Calculated properties

r2SCAN+U run on rhombohedral TaInF₆ in R3̄, rhombohedral finished: volume = 19.0 Å³/atom
r2SCAN+rVV10 run on trigonal Ta₅Ti₄C₈O₂ in P3̄m1, trigonal finished: volume = 11.1 Å³/atom